Calculated properties

Au<sub>7</sub>Ag<sub>3</sub> (P-1), Ag<sub>Au</sub><sup>×</sup> center (site 1 of 4), cell size N<sub>atoms</sub> = 30 | GGA-PBEsol | density of electronic states g(E) within roughly 0.4 eV on either side of the Fermi level: 0.259 states/eV per atom
SrY2Ni4Ga2 (C2/m), neutral Ni vacancy (9-fold site), 27-atom cell | GGA-PBEsol | density of electronic states g(E) within roughly 0.4 eV on either side of the Fermi level: 0.677 states/eV per atom
CaLa<sub>2</sub>SnN (P2/m), C<sub>N</sub> center, 1/6 substitution | r2SCAN-L | density of electronic states g(E) within roughly 0.4 eV on either side of the Fermi level: 0.438 states/eV per atom
NiCu2Al2 (R-3m), Co substituting for Ni, 1 in 7 | r²SCAN | density of electronic states g(E) within roughly 0.4 eV on either side of the Fermi level: 0.490 states/eV per atom | DOS spin polarization near E<sub>F</sub>: -28.94 % | total spin magnetic moment of the cell: 4.693 Bohr magnetons | highest spin moment of any atom: 2.036 Bohr magnetons
ZrNi<sub>4</sub>In (F-43m), Pd<sub>Ni</sub> center, 1/16 substitution | GGA-PBEsol | density of electronic states g(E) within roughly 0.4 eV on either side of the Fermi level: 0.825 states/eV per atom
V8Zn (I4/mmm), Cr substituting for V (next to 12 V and 2 Zn), 1 in 24 | GGA-PBEsol | density of electronic states g(E) within roughly 0.4 eV on either side of the Fermi level: 1.233 states/eV per atom
Rh<sub>2</sub>PdSb (I4/mmm) | r2SCAN+SOC | density of electronic states g(E) within roughly 0.4 eV on either side of the Fermi level: 0.905 states/eV per atom
ordered Ta<sub>0.5</sub>Nb<sub>0.5</sub>Mo (P4/mmm), W<sub>Ta</sub> center, 1/8 substitution | r2SCAN+SOC | density of electronic states g(E) within roughly 0.4 eV on either side of the Fermi level: 0.631 states/eV per atom
A15 Nb3Pt (Pm-3n) | AM05 (remark: doubtful) | density of electronic states g(E) within roughly 0.4 eV on either side of the Fermi level: 1.108 states/eV per atom
Hf<sub>2</sub>ZnC (P2<sub>1</sub>/m) | GGA-PBEsol | density of electronic states g(E) within roughly 0.4 eV on either side of the Fermi level: 0.418 states/eV per atom
Ti<sub>4</sub>CO<sub>5</sub> (P-1), Mn<sub>Ti</sub> center (next to 1 C and 5 O), 1/12 substitution | HSE06 | density of electronic states g(E) within roughly 0.4 eV on either side of the Fermi level: 0.149 states/eV per atom | DOS spin polarization near E<sub>F</sub>: 0.85 % | total spin magnetic moment of the cell: 5.008 Bohr magnetons | highest spin moment of any atom: 4.168 Bohr magnetons
TiB (Pnma), F substituting for B, 1 in 16 | r2SCAN+SOC | density of electronic states g(E) within roughly 0.4 eV on either side of the Fermi level: 0.489 states/eV per atom
CaAl2Si2 (P63/mmc), neutral Si vacancy, 30-atom cell | r²SCAN | density of electronic states g(E) within roughly 0.4 eV on either side of the Fermi level: 0.222 states/eV per atom
Hf<sub>2</sub>Zr<sub>5</sub>C<sub>3</sub>N<sub>4</sub> (Cm) | N12 | density of electronic states g(E) within roughly 0.4 eV on either side of the Fermi level: 0.237 states/eV per atom
FePd<sub>7</sub> (Fmmm), Ni<sub>Pd</sub> center (next to 12 Pd), 1/28 substitution | GGA-PBEsol | density of electronic states g(E) within roughly 0.4 eV on either side of the Fermi level: 1.141 states/eV per atom | DOS spin polarization near E<sub>F</sub>: -23.83 % | total spin magnetic moment of the cell: 22.44 Bohr magnetons | highest spin moment of any atom: 3.331 Bohr magnetons
La<sub>2</sub>CuZn<sub>4</sub>Al<sub>3</sub> (P-4m2), Cd<sub>Al</sub> center (4-fold site), x_Cd = 6.67% | optB86b-vdW | density of electronic states g(E) within roughly 0.4 eV on either side of the Fermi level: 0.483 states/eV per atom